{"compound": "tetragonal tantalum silicide Ta2Si", "space_group": "I4/mcm", "system": "suspended (110)-oriented film, 1.6 nm in thickness,, 15 atomic layers, both faces Ta-terminated and cut 0.75 Å above the next Si layer, 300 K, current along [001]", "method": "DFT-r2SCAN", "remark": "not checked against measurements", "ballistic conductance divided by width (G_b/W) [G₀/nm]": 12.9, "Sharvin conductance per unit area [×10¹⁵ S/m²]": 0.626, "(G_bal/A)/(G_bal/A)_bulk": 1.21, "relative conductivity σ/σ_bulk (constant-τ approximation, same τ for both)": 1.04}